Calculated properties

ordered In₀.₅Ga₀.₅Sb₀.₇₅As₀.₂₅ (space group P3m1) | DFT (LDA) | V/N 29.3 Å^3/atom
Rb2TaNbO6 (space group Imm2) | DFT-PBEsol (remark: without LO-TO splitting) | maximum zone-center phonon frequency (no LO-TO splitting) 863 cm⁻¹